Calculated properties

At the rev-vdW-DF2//r2SCAN+rVV10 level, the etch step (*O)3Si(CF3) + HCl(g) → (*O)3SiCl + CHF3(g) (HCl replacing CF3) on (101)-oriented α-cristobalite SiO2 with 4.9 single surface silanol groups per square nanometer (1.63 nm² cell) (remark: not checked against measurements) shows an adsorption energy before reaction (negative if bound) of -0.37 eV.